[MACE-MPA-0 (machine-learned potential)] ScHfZnIn [No. 99]: arithmetic mean of the Voigt and Reuss shear moduli = 41.54 GPa, E_Hill = 107.1 GPa, elastic stiffness coefficient c11 = 131.9 GPa, elastic stiffness coefficient c12 = 48.30 GPa, elastic stiffness coefficient c13 = 74.48 GPa, elastic stiffness coefficient c33 = 105.1 GPa
[MACE-MPA-0 (machine-learned potential)] Zr2Pd3NiAl2 [No. 156]: arithmetic mean of the Voigt and Reuss shear moduli = 56.86 GPa, E_Hill = 150.4 GPa, elastic stiffness coefficient c11 = 210.9 GPa, elastic stiffness coefficient c12 = 107.7 GPa, elastic stiffness coefficient c13 = 93.18 GPa, elastic stiffness coefficient c33 = 267.9 GPa
[PET-OMat-S (machine-learned potential)] Ta2VNi6Zn3 [No. 65]: arithmetic mean of the Voigt and Reuss shear moduli = 69.04 GPa, E_Hill = 182.3 GPa, maximum phonon frequency at Γ (simulation cell) = 254.6 cm⁻¹, mixing energy relative to VNi2Zn and TaNi2Zn in the P4/mmm structure = -6.172 meV atom⁻¹, Poisson's ratio (Hill) = 0.320, longitudinal acoustic velocity (polycrystalline average) = 5.010 km/s
[PET-OMat-S (machine-learned potential)] Ta4TiRu7 [No. 156]: arithmetic mean of the Voigt and Reuss shear moduli = 50.12 GPa, E_Hill = 140.5 GPa, maximum phonon frequency at Γ (simulation cell) = 314.4 cm⁻¹, Poisson's ratio (Hill) = 0.402, longitudinal acoustic velocity (polycrystalline average) = 4.867 km/s, polycrystalline transverse sound velocity = 1.974 km/s
[MACE-MPA-0+D3(BJ) (machine-learned potential)] Ga7AlTe3Se5 [No. 156]: arithmetic mean of the Voigt and Reuss shear moduli = 18.90 GPa, E_Hill = 47.82 GPa, elastic stiffness coefficient c11 = 74.33 GPa, elastic stiffness coefficient c12 = 22.51 GPa, elastic stiffness coefficient c13 = 17.56 GPa, elastic stiffness coefficient c33 = 48.75 GPa
[HSE06] KHfO3 [No. 12]: arithmetic mean of the Voigt and Reuss shear moduli = 48.90 GPa, E_Hill = 128.1 GPa, Poisson's ratio (Hill) = 0.309, longitudinal acoustic velocity (polycrystalline average) = 5.354 km/s, polycrystalline transverse sound velocity = 2.812 km/s, Debye temperature (elastic) = 386.1 K
[MACE-MPA-0 (machine-learned potential)] Ti6C3O2 [No. 12]: arithmetic mean of the Voigt and Reuss shear moduli = 124.4 GPa, E_Hill = 311.3 GPa, Poisson's ratio (Hill) = 0.252, longitudinal acoustic velocity (polycrystalline average) = 8.756 km/s, polycrystalline transverse sound velocity = 5.045 km/s, Debye temperature (elastic) = 750.5 K
[PET-OMAD-S (machine-learned potential)] Zr2MoAu [No. 123]: arithmetic mean of the Voigt and Reuss shear moduli = 41.20 GPa, E_Hill = 112.6 GPa, elastic stiffness coefficient c11 = 195.0 GPa, elastic stiffness coefficient c12 = 124.0 GPa, elastic stiffness coefficient c13 = 116.2 GPa, elastic stiffness coefficient c33 = 165.2 GPa